At the PBE level, rhombohedral chromium(III) selenide shows a mass density of 5.74 g/cm³, an E$_{compound}$ − E$_{competing}$ phases of -13 meV/atom, a cohesive energy of 3.75 eV/atom and a DOS(E$_{F}$) of 0.03 per eV per atom. In the lab, Cr2Se3 (M (monoclinic, I2/m), C2/m) shows a density of 5.8 g/cm³. In the lab, Cr2Se3 (phase not stated) shows a cohesive energy of 3.47 eV per atom (heats of formation).
According to r2SCAN, cubic NdRh3B (neodymium rhodium boride) in Pm-3m, #221 has a mass density of 10.18 g/cm³, an E$_{compound}$ − E$_{competing}$ phases of -53 meV/atom and a DOS(E$_{F}$) of 0.52 per eV per atom.
At the r2SCAN level, Ca$_{2}$Pt$_{3}$Sn in #191 shows a mass density of 9.63 g/cm³, a cohesive energy of 4.84 eV/atom and a DOS(E$_{F}$) of 0.80 per eV per atom.
According to PBE, Na2NiTe in Cmcm has a mass density of 4.06 g/cm³, an E$_{compound}$ − E$_{competing}$ phases of 321 meV/atom, a cohesive energy of 2.72 eV/atom and a DOS(E$_{F}$) of 0.15 per eV per atom.
At the r2SCAN level, ScHfCo$_{6}$B$_{4}$ in #191 shows a mass density of 8.57 g/cm³, an E$_{compound}$ − E$_{competing}$ phases of 30 meV/atom, a cohesive energy of 5.76 eV/atom and a DOS(E$_{F}$) of 0.42 per eV per atom.
At the r2SCAN level, CaNiSn in #129 shows a mass density of 5.37 g/cm³, an E$_{compound}$ − E$_{competing}$ phases of 14 meV/atom, a cohesive energy of 3.82 eV/atom and a DOS(E$_{F}$) of 0.72 per eV per atom.
At the r2SCAN+rVV10 level, monoclinic K2CeAg2S4 (potassium cerium silver sulfide) in C2/m, #12 shows a mass density of 4.32 g/cm³, an E$_{compound}$ − E$_{competing}$ phases of -16 meV/atom and a cohesive energy of 4.06 eV/atom.
According to r2SCAN, Cs5PtAu3 in Aea2 has a mass density of 6.38 g/cm³, an E$_{compound}$ − E$_{competing}$ phases of 31 meV/atom and a cohesive energy of 2.42 eV/atom.
According to r2SCAN, Pd$_{2}$AuHg in #225 has a mass density of 15.03 g/cm³, an E$_{compound}$ − E$_{competing}$ phases of -14 meV/atom, a cohesive energy of 3.23 eV/atom and a DOS(E$_{F}$) of 0.30 per eV per atom.
At the r2SCAN+U level, VF2 in Pa-3 shows a mass density of 4.34 g/cm³ and an E$_{compound}$ − E$_{competing}$ phases of 14 meV/atom. Experiment gives VF2 (P42/mnm) a density of 3.96 g/cm³ (293 K).
At the PBE level, NaB$_{3}$O$_{5}$ (sodium triborate) in #43 shows a mass density of 1.79 g/cm³ and a cohesive energy of 6.24 eV/atom. Measurements on (Na2O)0.25(B2O3)0.75 (alloy, amorphous) find a density of 2.266 g/cm³ (annealed glass, batch composition, Archimedes in kerosene).
According to r2SCAN, Yb$_{2}$ScSi$_{2}$ in #127 has a mass density of 6.69 g/cm³, an E$_{compound}$ − E$_{competing}$ phases of 56 meV/atom, a cohesive energy of 4.17 eV/atom and a DOS(E$_{F}$) of 1.41 per eV per atom.